DFT results

With GGA-PBEsol, we obtain for anatase TiO2 with 1 V for Ti and 1 N for O in 16 formula units (lowest arrangement found, stress-free, space group Pm, the ideal anatase cell's axes a ≤ b, single domain at 0 K and fixed strain) (remark: the same calculation in r2SCAN+rVV10 missed its lab check) a ⟨ε_s⟩ of 50.6, a static dielectric constant ε_0 in the a direction of 60.5, an ε_b(0) of 61.2 and a static dielectric tensor component ε_cc of 30.1. Calculations on w-ZnO:Cd with Cd at 8.33% of cation sites ((0001) film at -2% biaxial strain, one quasi-random Zn44Cd4O48 cell) with r2SCAN+rVV10 yield a volume per cation of 23.58 Å^3, a c-to-a ratio of 1.675, a mean wurtzite internal parameter u of 0.3694 and an average in-plane normal stress, (σ_1 + σ_2)/2, tension positive of -4.2 GPa.